MgZnTeSe in R3m, no. 160, Mg antisite on the Zn site (MgZn), in the growth environment that most promotes this defect; r2SCAN+rVV10 with HSE06 band edges; defect formation energy E^f for a mid-gap Fermi level: 0.06 eV
ErCuS₂ in Pnma, no. 62; r2SCAN with HSE06 band edges (remark: only lower bounds); p-type pinning level above the valence band edge: 0.38 eV; E_C − E_F at the n-type dopability limit: 1.29 eV
Zr₀.₆₂₅Cr₀.₃₇₅O₂ in P2₁/c, no. 14, random-alloy phase; r2SCAN meta-GGA; cell volume per atom: 10.8 Å3/atom
Nb₃Sn₀.₇₅Rh₀.₂₅ in Pm3̄n, no. 223, random-alloy phase; r2SCAN meta-GGA; cell volume per atom: 18.2 Å3/atom
Sr₃Bi₂Te₂S₄ in R3̄m, no. 166; r2SCAN+rVV10; E_exf: 18.0 meV/Å²; exfoliation energy E_exf: 26 meV per atom; monolayer ionization potential: 5.91 eV
AlSb₂Te₂BrCl₄ in C2/c, no. 15; HSE06 hybrid DFT; calculated band gap energy E_g of the free-standing monolayer: 1.21 eV
scandium(III) oxide in Ia3̄, no. 206, V_Sc-mediated Zr_Sc diffusion, bixbyite, charge state -2; r2SCAN meta-GGA; ΔE_m for 3D migration: 2.93 eV; highest transition-state energy among solute hops: 2.93 eV
KNdS2 in R-3m, N on S's site; r2SCAN+rVV10 with HSE06 band edges (remark: further charges may be stable); spectral width of the emission at T = 300 K (e⁻ capture, initial q = 0): 0.43 eV
CdZn₄Se₅ in I4̄m2, no. 119, Al substitutional on Zn (AlZn), site 4e, (x, y, z) = (0, 0, 0.39), μ limit with the lowest defect E_form; r2SCAN with HSE06 band edges; defect formation energy at the valence band maximum (q = +1): -1.41 eV; defect formation energy at the valence band maximum (q = 0): 0.69 eV
La₃AgGeS₇ in P6₃, no. 173, (112̄0) surface, terminated by a half layer of Ag₂Ge₂S₂ over S; r2SCAN meta-GGA; specific surface energy: 0.83 J/m^2
silicon(IV) selenide in P2₁/c, no. 14, Al substitutional on Si (AlSi), 4e Wyckoff site, (x, y, z) = (0.36, 0.2, 0.36); r2SCAN+rVV10 with HSE06 band edges (remark: further charges may be stable); unpaired-electron count n_unp at a net charge of 0: 1; unpaired-electron count n_unp at a net charge of -1: 0.00
fcc lanthanum metal in Fm3̄m, no. 225, (111) surface, terminated by La over La; r2SCAN meta-GGA; specific surface energy: 0.73 J/m^2
monoclinic zirconium oxide in P2₁/c, no. 14, Si substitutional on Zr next to a Mg substitutional on Zr (SiZr–MgZr); HSE06 hybrid DFT (remark: some electrons of Mg_Zr–Si_Zr(-3) may be the host's own; shallow levels aren't counted); minimum stable defect charge q: -3 e
Nd₃TaO₇ in C222₁, no. 20, (110) surface, terminated by O over O and 2 O, from the bulk band edges; HSE06 hybrid DFT (remark: 4f levels left out); electron affinity (EA): 2.36 eV
MgO in Fm-3m, B on Mg's site; HSE06 hybrid DFT (remark: some electrons of B_Mg(-2) may be the host's own; shallow levels aren't counted); minimum stable defect charge q: -2 e
La₅Tl₃ in I4/mcm, no. 140, (100) surface, terminated by La over Tl; r2SCAN meta-GGA; specific surface energy: 0.91 J/m^2
cubic Zn₂Ti₃O₈, interstitial O (Oᵢ); r2SCAN with HSE06 band edges; emission linewidth at 300 K for hole capture by the -2 charge state: 0.66 eV
LaMg₂Ni₉ in R3̄m, no. 166, (0001) surface, terminated by a half layer of Ni over Mg; r2SCAN meta-GGA; azimuthally averaged tensile surface stress: 1.2 N/m
W0.641Sn0.359S2 in R3m, random alloy; HSE06 hybrid DFT (remark: The semilocal gap was 0.05 eV narrower at other k-points than at the end members' valleys, so the gap is too wide by about that); calculated energy gap: 0.18 eV
Sr₂CaBN₃ in P4/mmm, no. 123, Li substitutional on Ca (LiCa), in the growth environment that most promotes this defect; r2SCAN with HSE06 band edges; defect formation energy at the valence band maximum (q = +3): -0.15 eV; defect formation energy at the valence band maximum (q = +2): 0.38 eV; defect formation energy at the valence band maximum (q = -1): 2.21 eV
ferroelectric orthorhombic hafnium dioxide, interstitial H atom next to a Sr substitutional on Hf (Hᵢ–Sr_Hf); HSE06 hybrid DFT; E_bind for Fermi level in the middle of the gap (energy cost of separating the pair): 0.51 eV; E_bind for Fermi level at the conduction band minimum (energy cost of separating the pair): 0.36 eV; E_bind for neutral defects (energy cost of separating the pair): 4.62 eV
PuOI in P4/nmm, no. 129; r2SCAN+rVV10; heat of formation: -2.71 eV/atom
scheelite hafnium germanate, (101) surface, terminated by HfO over O; r2SCAN meta-GGA; specific surface energy: 1.78 J/m^2
Bi₁₄Mo₅O₃₆ in C2, no. 5, Bi antisite on the Mo site (BiMo), Wyckoff position 4c at (0.16, 0.52, 0.9), growth conditions giving the defect its lowest formation energy; r2SCAN with HSE06 band edges; defect formation energy at the valence band maximum (q = -1): 3.40 eV
Ti₂SnO₆ in P3̄1m, no. 162, Sb substitutional on Sn (SbSn); r2SCAN with HSE06 band edges; emission linewidth at 300 K for hole capture by the -1 charge state: 0.57 eV
MnFeTe₄ in C2/m, no. 12; r2SCAN+rVV10; vertical distance between the top and bottom atoms of a layer: 3.21 Å; stacking period per layer in the parent crystal: 5.88 Å; nearest atom-pair distance across the interlayer gap: 3.64 Å
Ir₃Si₅ in P2₁/c, no. 14, N substitutional on Si (NSi), 4e Wyckoff site, (x, y, z) = (0.45, 0.22, 0.31); HSE06 hybrid DFT; ε(-2/-1) − E_v: 1.16 eV; E_c − ε(-2/-1): 0.34 eV; ε(-3/-2) − E_v: 1.17 eV; E_c − ε(-3/-2): 0.33 eV
K₂Nd(NO₃)₅·2H₂O in Fdd2, no. 43, (110) surface, terminated by O (out of O₃H) over O, NO (out of NO₂), a half layer of N, O (out of NO₂), OH, O₂H, K, NO₂, O₂H (out of O₃H) and O₂H, from the bulk band edges; HSE06 hybrid DFT (remark: 4f levels left out); ionisation energy: 8.67 eV
hafnium zirconate in Pc, no. 7, Zr vacancy (VZr), modeled as an ordered alloy; HSE06 hybrid DFT (remark: v_Zr can rearrange into a lower defect); total magnetization for charge state q = -2: 0 Bohr magnetons; total magnetization for charge state q = -4: 0 Bohr magnetons
β-strontium disilicide in I4₁/amd, no. 141, (001) surface, terminated by Si over Sr; r2SCAN meta-GGA; outward shift δz of outer Si atoms with respect to mid-slab: -0.02 Å
CsAgO in I4/mmm, no. 139; r2SCAN+rVV10 with HSE06 band edges (remark: only lower bounds); p-type pinning level above the valence band edge: -0.06 eV; E_C − E_F at the n-type dopability limit: 0.15 eV
NiAs-type CrSe in P63/mmc, (0001) surface, ending in half a plane of Se over Cr; r2SCAN meta-GGA; outward shift δz of outer Se atoms with respect to mid-slab: -0.18 Å